First-principles data

HSE06-D3(BJ)//r2SCAN+rVV10 gives the ligand transfer O* + BBr3 → O-BBr2* + Br*, which hands Br to a top Si atom (originally bonded to 4 O) on a-SiO2 with 1.4 free OH/nm² (cell area 1.45 nm²) (remark: not checked against measurements; one patch of a glass that a learned potential made; the site is in a strained three-membered ring; the surface is metastable, as it has a lower form) a ΔE‡ relative to the adsorbed state of 0.29 eV, a TS energy relative to separated reactants of -0.29 eV, a reverse reaction barrier of 1.80 eV and an effective barrier, defined as the largest rise from any state to a later state of 0.29 eV.
DD-PBE0 on HSE06 geometries gives aluminum-site vanadium in aluminum nitride (AlN) (charge -1, spin 3/2, about C1 symmetry, nucleus: Al with 4 N at 1.84 to 1.90 Å, 3.13 Å from the atom with the most spin) (remark: the isotropic part lacks core polarization) a ²⁷Al isotropic hyperfine coupling constant of 6.95 MHz and an axial part b of the aluminum-27 hyperfine interaction (A∥ = A_iso + 2b) of 0.68 MHz.
HSE06 predicts that the Sc_Zr defect in monoclinic ZrO2 (charge 0, spin 1/2, about C1 symmetry, nucleus: Zr with 7 O at 2.05 to 2.26 Å, 2.26 Å from the atom with the most spin) (remark: a lower, rearranged state exists; the isotropic part lacks core polarization) has a ⁹¹Zr dipolar hyperfine term T (A∥ = a_iso + 2T) of 0.52 MHz.
r2SCAN+rVV10//rev-vdW-DF2 gives the reaction ZrCp2Cl2* + Al(CH3)3* → ZrCp2Cl* + Al(CH3)3Cl* on Al-terminated D023-ZrAl3(110) (remark: the same calculation in rev-vdW-DF2 missed its lab check; the path may rise further; only an estimate, as no saddle converged) a barrier height from the separately adsorbed reactants of 0.83 eV.
harmonic transition-state theory on RPBE//rev-vdW-DF2 predicts that Al(CH3)2Cl* → Al(CH3)2* + Cl* on Br-precovered, Al-terminated Al3Ta(110) (7.2 Br/nm²) (A = 1.4 nm²) (remark: the layer has a lower arrangement that the search missed; the surface itself rearranges; counts from the reactant's rearranged layer; may include a further rebuilding of the surface; any barrier to entering the layer is left out; may be too fast, as any rise to the separated fragments isn't counted) has a log10(sr) at 300 °C, with sr the reactive sticking coefficient without blocking by the layer of -13.3.
HSE06 predicts that the Mn_Ti defect in rutile TiO2 (charge -1, spin 2, about D2h symmetry, nucleus: O with 3 Ti at 1.95 Å, 4.55 Å from the atom with the most spin, mean of 2 alike) has a ¹⁷O isotropic hyperfine coupling constant of -0.20 MHz, a uniaxial hyperfine constant b of the oxygen-17 nucleus (A∥ = a + 2b) of -0.19 MHz, a quadrupolar coupling constant χ of oxygen-17 of 1.50 MHz, an electric field gradient asymmetry parameter of 0.51 and a Voronoi spin population of the atom of 0.002 electrons.
HSE06 (partly with r2SCAN force constants) + T-matrix and Boltzmann transport gives the Fe_B defect in zinc-blende BN (defect charge -2, spin moment 3 μB, concentration 1·10²⁰ cm⁻³, neglecting scattering by free electrons and holes) (remark: the same calculation in r2SCAN missed its lab check on dopants that give free carriers; leaves out scattering by the defect's spin or reorientation; from a small supercell, whose images affect the defect strongly) an average mass-only phonon-defect scattering rate at 3 THz of 0.33 ns⁻¹, an average mass-only phonon-defect scattering rate at 4 THz of 1.2 ns⁻¹, an average mass-only phonon-defect scattering rate at 6 THz of 11 ns⁻¹, an average mass-only phonon-defect scattering rate at 8 THz of 100 ns⁻¹, an average mass-only phonon-defect scattering rate at 12 THz of 170 ns⁻¹ and an average mass-only phonon-defect scattering rate at 16 THz of 71 ns⁻¹.
optB86b-vdW on r2SCAN geometries gives vacancy-mediated migration of cobalt in iridium oxide (IrO2) in P4_2/mnm, no. 136 (on the Ir sublattice, in a pair with one Ir vacancy) (remark: the same calculation in r2SCAN missed its lab check; a lower path may be missing) an activation energy of diffusion at a fixed vacancy concentration of 4.07 eV.
RPBE gives an Ir adatom on Fe(100) (remark: the same calculation in r2SCAN+rVV10 missed its lab check on metal adatoms) an adsorption energy relative to the free atom (negative = bound) of -6.368 eV.
LAK on r2SCAN geometries gives a Ga atom (bonded to 4 O at 1.82 to 1.91 Å) in amorphous Ga2O3 (quenched structure 8, no defects) (remark: such values missed their lab check; a learned potential made the glass) a nuclear quadrupole coupling constant C_Q of ⁷¹Ga of 25.5 MHz.
HISS predicts that Ge_db (back-bonded to three O) near the interface of a nitrided GeO2 film on a Ge(001) substrate (5.1 Å into the amorphous GeO2 from interface 1, total charge 0, reaction: Ge• + H2O → Ge-OH + H) (remark: one path at one site in one model; the released atom ends up bonded, not free; an end point may not be fully relaxed; more than one step, with one saddle converged; not checked against measurements) has an Ea,fwd of 1.76 eV.
HSE06 ΔSCF on r2SCAN+rVV10 geometries gives a surface S atom (bonded to H and Zn; accepting an H bond from O, donating an H bond to S; 0.1 Å above the adsorbate-free surface's top heavy atom) beside reacted O3 (split into HO2 (with H from the slab, on S) and HOS (with SH from the slab, on Zn)) on zinc-blende ZnS(110), with one H2S for each top Zn, a third of them split into SH and H (coverage 0.82 per nm²) (remark: its lab check passed, but had no case like this; the surface is metastable, as it has a lower form; other products may be lower) a binding energy Eb of the sulfur 2p3/2 level with respect to the vacuum level of the surface without adsorbates (calibrated to one measured line) of 166.38 eV and a S 2p3/2 CLS relative to the substrate component of 0.02 eV.
r2SCAN ΔSCF on HSE06 geometries predicts that a Si atom (bonded to 1 F at 1.62 Å, 1 O at 1.62 Å and 2 Si at 2.32 to 2.35 Å; bonded to the added F; 1.1 Å into the Si from the interface) at a regular Si-Si bond with added F (charge 0; spin moment 1 μB; 0.9 Å into the Si from the interface) in a stack of Si4O5N2 on (001)-oriented Si (remark: atoms' shifts narrowly missed their lab check; one small model of the interface; the mean of any spin-split line; a bond of the stack has broken; the frozen core made Si's shifts 12% too large in test molecules) has a ΔBE(Si 2p) vs. the interior mean of defect-free Si of 1.95 eV.
rev-vdW-DF2 gives CH3CCHC(CH2)O on the (101) face of Al/Cu-terminated θ-CuAl2 a total net Bader charge summed over the adsorbate atoms of -2.09 e, a work-function difference between the surface with and without the adsorbate, one adsorbate per 1.41 nm² of -0.46 eV and a largest harmonic frequency of the adsorbed species of 3067 1/cm.
harmonic transition-state theory on rev-vdW-DF2 gives *SiFN(CH3)2 → *SiN(CH3)2 + *F on the Co/Si-terminated CoSi2(110) facet (remark: this method missed its lab check on barriers; the surface itself rearranges) a log₁₀ of the forward rate constant kf (s⁻¹) at 200 °C of 7.0, a log₁₀ of the forward rate constant kf (s⁻¹) at 300 °C of 8.4 and a log₁₀ of the forward rate constant kf (s⁻¹) at 400 °C of 9.4.
PBE0-D3(BJ)//ωB97X-D3(BJ) gives the gas-phase dissociation As(OH)(OiPr)2 → As(OH)(OiPr) + OiPr (remark: not checked against measurements) a bond dissociation energy D_0 of 3.28 eV.
ωB97M-V/SMD//B3LYP-D4 gives the first transition state in the aqueous cleavage of the Hf-N bond of HfF3-NHHf(OH)3 (a cluster model of the oxidised surface of a nitride of Hf) by H3PO4 (3 further explicit waters, etchant at 1 mol/L, a path on which the metal first binds the new group; at this point: Hf-O forms) a WBI(Hf–N_leaving) of 0.53, an IAO partial charge of the central Hf of 1.91 e, an IAO-derived partial atomic charge on the N being displaced of -1.00 e and a Wiberg bond index (WBI) for the incipient Hf–O bond of 0.07.
HISS predicts that C on N's site with added H near the interface of Al2O3 on GaN(0001) (interface 1 (Al2O3 on Ga-polar GaN(0001)), 1.5 Å into the GaN) (remark: one site in one model; its depth differs with its charge; not checked against measurements) has an energy required to remove the H atom to a free neutral atom at fixed defect charge +1 of 3.81 eV, an energy required to remove the H atom to a free neutral atom at fixed defect charge 0 of 3.91 eV, a H binding energy relative to the gas-phase atom (positive when bound, EF midway between the VBM and CBM of GaN) of 2.98 eV and an energy cost of removing the bound H as a free atom with EF at the conduction band edge of GaN of 0.95 eV.
r2SCAN ΔSCF on r2SCAN+rVV10 geometries predicts that a surface Hf atom (bonded to 5 O, and to O of the adsorbate; 0.8 Å below the adsorbate-free surface's top heavy atom; one of 2 alike) beside intact adsorbed Si(OEt)4 on pristine (001) facet of m-HfO2 (surface coverage 0.95 nm⁻²) (remark: its lab check passed, but had no case like this; the surface is metastable, as it has a lower form; partly dissociated, with a bond stretched by over 18%; its calibration, in a metal, may not carry over; at best metastable, as a reacted form is lower; less sure for a transition metal in a compound) has a binding energy Eb of the hafnium 4f7/2 level with respect to the vacuum level of the surface without adsorbates (calibrated to one measured line) of 22.13 eV.
PBEsol on HSE06 geometries predicts that F on O's site next to interstitial H in cubic Y2O3 in Ia-3 (charge -1, spin 1/2, about C1 symmetry, nucleus: O with 4 Y at 2.22 to 2.30 Å, 4.05 Å from the atom with the most spin) has a ¹⁷O isotropic hyperfine coupling constant of -12.6 MHz, a uniaxial hyperfine constant b of the oxygen-17 nucleus (A∥ = a + 2b) of -2.94 MHz and a Voronoi spin population of the atom of 0.058 electrons.
RPBE//rev-vdW-DF2 gives the reaction MoCp2Cl2(g) + 2 AlH3(N(CH3)3)(g) → Mo(s) + 2 AlCl(g) + 2 N(CH3)3(g) + 5/2 CH2CHCCH(g) + 3 H2(g) (remark: this method missed its lab check, putting depositions too far uphill) an E_elec(products) − E_elec(reactants) of 5.51 eV, a reaction Gibbs energy at 200 °C with all gaseous species at partial pressures of 1 bar of 0.04 eV, a reaction Gibbs energy at 300 °C with all gaseous species at partial pressures of 1 bar of -1.00 eV and a reaction Gibbs energy at 400 °C with all gaseous species at partial pressures of 1 bar of -2.04 eV.
RPBE//rev-vdW-DF2 gives the reaction Si3H8* → SiH3SiHSiH3* + H* on Si-terminated PtSi(011) (axes b < a < c) precovered with 3.8 CH2CHCH2 per nm² (A = 1.58 nm²) a reverse barrier height, Eb,rev, from products at infinite separation on the surface of 2.22 eV, an Ea,app (from the gas-phase reactant) of 2.41 eV and a transition-state destabilization relative to the clean surface, both energies referenced to the gas (positive = less stable) of 1.92 eV.
DD-PBE0 on HSE06 geometries predicts that hafnium-site vanadium in hafnon (HfSiO4) (charge -1, spin 1, about Cs symmetry, nucleus: V with 7 O at 2.01 to 2.28 Å, part of the defect and with the most spin) (remark: not checked against measurements) has a CQ(⁵¹V) of 8.31 MHz.
HSE06 ΔSCF on r2SCAN+rVV10 geometries gives a Si atom (in Cl5Si2; bonded to 2 Cl and Si, and to As of the surface) of reacted Si2Cl6 (split into Cl5Si2 (on As) and Cl (on Ga)) on bare GaAs(110) (coverage 0.74 per nm²) (remark: not checked against measurements; other products may be lower) a Si 2p3/2 binding energy minus that of Si bonded to 3 Cl and Si in gaseous Si2Cl6 of -2.19 eV.